DFT results

We ran r2SCAN+rVV10 on Pnna BiTaO4(010) on Cmcm Ta3N5(110) and found that its interface separation energy is 0.959 J/m^2, its shortest distance across the interface is 1.96 angstrom and its interface dipole (ID) is -1.90 eV.